crystal & theory & transition-state Mo–H bond length for the bond being broken [angstrom] & H···H distance in the TS, forming bond [angstrom] & ν‡ (magnitude of the imaginary frequency, fixed slab) [1/cm] & net Bader charge of the adsorbate at the transition state [e] & ZPE difference between transition state and initial state [eV] \\
\hline
reaction MoH2Cp2* + H* → MoHCp2* + H2* on Mo/Si-terminated tetragonal MoSi2(110) & rev-vdW-DF2 & 2.25 & 1.01 & 54 & -0.60 & 0.00 \\